First-principles data

Ca$_3$Ga$_2$O$_6$ [I4/mmm, no. 139], electrons as charge carriers
functional: HSE06 with spin–orbit coupling
Seebeck coefficient at 600 K (doping 1e+18 per cm³): -490 μV/K
Seebeck coefficient at 600 K (doping 1e+19 per cm³): -295 μV/K
Seebeck coefficient at 600 K (doping 1e+20 per cm³): -126 μV/K

zinc tungstate [P2/c, no. 13]
functional: r2SCAN meta-GGA
Frohlich binding (hole): 204 meV
Frohlich binding (electron): 177 meV

Sr$_3$Al$_2$P$_4$ [C2/c, no. 15]
functional: r2SCAN with spin–orbit coupling
undoped Seebeck coefficient (900 K): 126 μV/K

Rb2MoAs2O9 [P-1]
functional: r2SCAN meta-GGA
remark: without LO-TO splitting
highest zone-center phonon frequency: 969 cm⁻¹

half-Heusler TaCoSn [F$\bar{4}$3m, no. 216]
functional: r2SCAN meta-GGA
mean phonon frequency (Ta): 139 cm-1
mean phonon frequency (Co): 247 cm-1
mean phonon frequency (Sn): 168 cm-1

GeSbSe [Pnna, no. 52]
functional: r2SCAN+rVV10
remark: without LO-TO splitting
highest zone-center phonon frequency: 304 cm⁻¹

RuAsP [P2/m, no. 10], at a temperature of 600 K
functional: r2SCAN meta-GGA
cubic forces at classical thermal displacements percent of harmonic: 16
four phonon percent of heat carrying phonons scattering: 6
tunnelling percent of conductivity: 1

La$_7$GdO$_{12}$ [I2$_1$2$_1$2$_1$, no. 24]
functional: r2SCAN meta-GGA
rms displacement at 298 K (O, a): 0.088 Å
rms displacement at 298 K (O, b): 0.089 Å
rms displacement at 298 K (O, c): 0.089 Å

nickel orthotitanate [Fd$\bar{3}$m, no. 227], at a temperature of 300 K
functional: r2SCAN+U
median free path (heat carriers): 140 nm
median speed (heat carriers): 3.8 km/s
median lifetime (heat carriers): 26 ps

MgAu2F8 [P21/c], holes
functional: HSE06 with spin–orbit coupling
remark: The holes are so heavy that they may hop rather than move in bands, which the calculation assumes
highest power factor over relaxation time (300 K): 19 ×10¹⁰ W/(m K² s)
highest power factor over relaxation time (600 K): 26 ×10¹⁰ W/(m K² s)
highest power factor over relaxation time (900 K): 25 ×10¹⁰ W/(m K² s)

Cs$_3$In$_2$Br$_9$ [P6$_3$/mmc, no. 194]
functional: r2SCAN+rVV10
highest phonon frequency: 224 cm-1
highest longitudinal phonon frequency at gamma: 223 cm-1
mean phonon frequency: 90 cm-1
Debye temperature of the mean phonon frequency: 173 K
widest phonon gap: 33 cm-1
zero point energy: 16.7 meV/atom

Ca$_2$Ir$_2$Cu [Immm, no. 71]
functional: r2SCAN meta-GGA
electron phonon coupling lambda: 0.26
three lowest branches share of lambda: 27 %
superconducting temperature: 0.00 K
superconducting temperature anisotropic: 0.00 K
Sommerfeld coefficient with phonon enhancement: 5.0 mJ/(K² mol of formula units)
states of both spins at Fermi level: 0.34 per eV per atom

1T-Gd$_2$CCl$_2$, at a temperature of 600 K
functional: r2SCAN+rVV10
median free path (heat carriers): 20 nm
median speed (heat carriers): 2.3 km/s
median lifetime (heat carriers): 6.3 ps

beta-calcium pentafluoroaluminate, at a temperature of 300 K
functional: r2SCAN meta-GGA
median free path (heat carriers): 4.5 nm
median speed (heat carriers): 2.5 km/s
median lifetime (heat carriers): 2.0 ps

La4NiO8 [Cmmm]
functional: HSE06 hybrid DFT
electronic permittivity: 5.05
refractive index: 2.25
birefringence: 0.160
reflectance below the gap: 0.147
electronic polarisability: 24.6 Å³ per formula unit

Bi$_2$GeO$_5$ [Cmc2$_1$, no. 36]
functional: r2SCAN meta-GGA
vibrational free energy (50 K): 58 meV/atom
vibrational free energy (100 K): 55 meV/atom
vibrational free energy (200 K): 41 meV/atom
vibrational free energy (298 K): 19 meV/atom
vibrational free energy (600 K): -85 meV/atom
vibrational free energy (1000 K): -280 meV/atom